{"formula": "CuNi2CrO6", "sg": "I41/amd", "xc": "r²SCAN+U", "highest magnetic moment on any atom [μ_B]": 1.58, "magnetic polarization J [T]": 0.00}
{"formula": "Mn2FeBr6", "sg": "Pnnm", "xc": "r²SCAN+rVV10", "highest magnetic moment on any atom [μ_B]": 4.44, "magnetic polarization J [T]": 0.00, "E(lowest non-FM order) − E(FM) [meV per magnetic atom]": -62}
{"formula": "Mn11Pb2As6", "sg": "P4mm", "xc": "DFT-r2SCAN", "remark": "the magnetic order is undecided", "highest magnetic moment on any atom [μ_B]": 4.02, "magnetic polarization J [T]": 0.13, "magnitude of the spin polarisation of the Fermi-level density of states [%]": 18, "E(lowest non-FM order) − E(FM) [meV per magnetic atom]": -146}
{"formula": "Co2Pd3", "sg": "R-3m", "xc": "DFT-r2SCAN", "highest magnetic moment on any atom [μ_B]": 2.11, "magnetic polarization J [T]": 0.83, "magnitude of the spin polarisation of the Fermi-level density of states [%]": 66, "E(lowest non-FM order) − E(FM) [meV per magnetic atom]": 7}
{"formula": "Ti2RuO6", "sg": "P21/c", "xc": "LAK", "highest magnetic moment on any atom [μ_B]": 1.08, "magnetic polarization J [T]": 0.00, "E(lowest non-FM order) − E(FM) [meV per magnetic atom]": -140}
{"formula": "MnAlSi2", "sg": "Pnma", "xc": "DFT-r2SCAN", "highest magnetic moment on any atom [μ_B]": 1.25, "magnetic polarization J [T]": 0.00, "magnitude of the spin polarisation of the Fermi-level density of states [%]": 0.00, "E(lowest non-FM order) − E(FM) [meV per magnetic atom]": -11}
{"formula": "YCr2As3", "sg": "P63/mmc", "xc": "r²SCAN+rVV10", "highest magnetic moment on any atom [μ_B]": 2.95, "magnetic polarization J [T]": 0.00, "magnitude of the spin polarisation of the Fermi-level density of states [%]": 0.00, "E(lowest non-FM order) − E(FM) [meV per magnetic atom]": -78}
{"formula": "PtSeO5", "sg": "P3", "xc": "r²SCAN+rVV10", "remark": "the magnetic order is undecided", "highest magnetic moment on any atom [μ_B]": 0.57, "magnetic polarization J [T]": 0.04, "E(lowest non-FM order) − E(FM) [meV per magnetic atom]": -18}
{"formula": "NaTiHg", "sg": "Pbcm", "xc": "DFT-r2SCAN", "highest magnetic moment on any atom [μ_B]": 0.82, "magnetic polarization J [T]": 0.00, "magnitude of the spin polarisation of the Fermi-level density of states [%]": 0.00, "E(lowest non-FM order) − E(FM) [meV per magnetic atom]": -12}
{"formula": "CrCoP", "sg": "Pnma", "xc": "DFT-r2SCAN", "remark": "the magnetic order is undecided", "highest magnetic moment on any atom [μ_B]": 2.87, "magnetic polarization J [T]": 0.48, "magnitude of the spin polarisation of the Fermi-level density of states [%]": 6, "E(lowest non-FM order) − E(FM) [meV per magnetic atom]": -69}
{"formula": "CrNiSi", "sg": "Pnma", "xc": "DFT-PBEsol", "highest magnetic moment on any atom [μ_B]": 1.72, "magnetic polarization J [T]": 0.00, "magnitude of the spin polarisation of the Fermi-level density of states [%]": 0.00, "E(lowest non-FM order) − E(FM) [meV per magnetic atom]": -29}
{"formula": "SrV3Si2", "sg": "Cmcm", "xc": "DFT-r2SCAN", "highest magnetic moment on any atom [μ_B]": 1.52, "magnetic polarization J [T]": 0.00, "magnitude of the spin polarisation of the Fermi-level density of states [%]": 0.00, "E(lowest non-FM order) − E(FM) [meV per magnetic atom]": -37}
{"formula": "Ba2Sr2MnFeTa2O12", "sg": "C2/m", "xc": "DFT-r2SCAN", "highest magnetic moment on any atom [μ_B]": 3.94, "magnetic polarization J [T]": 0.00, "E(lowest non-FM order) − E(FM) [meV per magnetic atom]": -12}
{"formula": "YCoMnO5", "sg": "Pbam", "xc": "r²SCAN+U", "highest magnetic moment on any atom [μ_B]": 2.56, "magnetic polarization J [T]": 0.00, "E(lowest non-FM order) − E(FM) [meV per magnetic atom]": -22}
{"formula": "TaFeSn4", "sg": "P4/nbm", "xc": "DFT-r2SCAN", "highest magnetic moment on any atom [μ_B]": 2.66, "magnetic polarization J [T]": 0.00, "magnitude of the spin polarisation of the Fermi-level density of states [%]": 0.00, "E(lowest non-FM order) − E(FM) [meV per magnetic atom]": -108}
{"formula": "GdCu3O3", "sg": "Im-3", "xc": "DFT-r2SCAN", "remark": "the magnetic order is undecided", "highest magnetic moment on any atom [μ_B]": 6.87, "magnetic polarization J [T]": 0.43, "E(lowest non-FM order) − E(FM) [meV per magnetic atom]": -1}